Simulation summary

compound, space group, case, functional, remark, result
wurtzite GaN, -, "pair made of boron substituting for gallium and fluorine substituting for nitrogen, charge +1, spin 1/2, about C1 symmetry, nucleus: N with 4 Ga at 1.93 to 1.95 Å, 1.95 Å from the atom with the most spin", r2SCAN on HSE06 geometries, this charge is never the stable one; in a test radical the isotropic part was over 25% off the all-electron value, a_iso(¹⁴N) 36.2 MHz; axial part b of the ¹⁴N hyperfine interaction (A∥ = a_iso + 2b) 3.13 MHz
Si2N2O, No. 36, "cobalt substituting for silicon, charge 0, spin 5/2, about C1 symmetry, nucleus: N with 2 Si at 1.70 to 1.71 Å and 1 Co at 1.83 Å, 1.83 Å from the atom with the most spin", DD-PBE0 on HSE06 geometries, -, a_iso(¹⁴N) 9.60 MHz; axial part b of the ¹⁴N hyperfine interaction (A∥ = a_iso + 2b) -1.81 MHz; e²Qq/h (¹⁴N) -0.81 MHz; net spin within the atom's Voronoi cell 0.356 electrons
2H-AlN, -, "pair made of carbon substituting for nitrogen and germanium substituting for aluminum, charge -1, spin 1/2, about Cs symmetry, nucleus: N with 3 Al at 1.85 to 1.87 Å and 1 Ge at 2.02 Å, 2.02 Å from the atom with the most spin, mean of 2 alike", r2SCAN on HSE06 geometries, this charge is never the stable one; in a test radical the isotropic part was over 25% off the all-electron value, a_iso(¹⁴N) 72.9 MHz; axial part b of the ¹⁴N hyperfine interaction (A∥ = a_iso + 2b) 6.17 MHz
β-Si3N4, No. 176, "palladium substituting for silicon, charge 0, spin 1, about C1 symmetry, nucleus: N with 2 Si at 1.71 to 1.72 Å and 1 Pd at 1.88 Å, 1.88 Å from the atom with the most spin", DD-PBE0 on HSE06 geometries, the ground state is unsure, a_iso(¹⁴N) 8.05 MHz; axial part b of the ¹⁴N hyperfine interaction (A∥ = a_iso + 2b) 6.45 MHz; e²Qq/h (¹⁴N) 2.51 MHz; net spin within the atom's Voronoi cell 0.312 electrons
BN, F-43m, "Be on B's site next to a vacancy of N, charge -1, spin 1/2, about Cs symmetry, nucleus: N with 4 B at 1.54 to 1.56 Å, 1.54 Å from the atom with the most spin, mean of 2 alike", DD-PBE0 on HSE06 geometries, -, a_iso(¹⁴N) 4.37 MHz; axial part b of the ¹⁴N hyperfine interaction (A∥ = a_iso + 2b) 1.33 MHz; e²Qq/h (¹⁴N) 0.18 MHz; net spin within the atom's Voronoi cell 0.023 electrons
anatase TiO2, I41/amd, "N on O's site next to N on O's site, charge -1, spin 1/2, about C1 symmetry, nucleus: N with 3 Ti at 1.87 to 1.92 Å, part of the defect, 2.7 Å from the atom with the most spin", r2SCAN on HSE06 geometries, this charge is never the stable one; in a test radical the isotropic part was over 25% off the all-electron value, a_iso(¹⁴N) 12.3 MHz; axial part b of the ¹⁴N hyperfine interaction (A∥ = a_iso + 2b) 5.90 MHz
monoclinic HfO2, No. 14, "pair made of tantalum substituting for hafnium and an interstitial nitrogen atom, charge -3, spin 1/2, about C1 symmetry, nucleus: N with 1 Ta at 2.10 Å, 3 Hf at 2.12 to 2.23 Å and 1 O at 2.38 Å, part of the defect, 2.1 Å from the atom with the most spin", DD-PBE0 on HSE06 geometries, -, a_iso(¹⁴N) -2.76 MHz; axial part b of the ¹⁴N hyperfine interaction (A∥ = a_iso + 2b) 1.54 MHz; net spin within the atom's Voronoi cell 0.034 electrons
rutile SnO2, No. 136, "pair made of nitrogen substituting for oxygen and zinc substituting for tin, charge +2, spin 1/2, about C1 symmetry, nucleus: N with 2 O at 1.35 to 1.36 Å and 1 Zn at 2.17 Å, part of the defect and with the most spin", DFT-HSE06, -, a_iso(¹⁴N) 38.9 MHz; axial part b of the ¹⁴N hyperfine interaction (A∥ = a_iso + 2b) 39.2 MHz; e²Qq/h (¹⁴N) 5.06 MHz; nuclear quadrupole coupling asymmetry η 0.36; net spin within the atom's Voronoi cell 0.622 electrons; net s-electron spin within the atom's projector augmented-wave sphere 0.021 electrons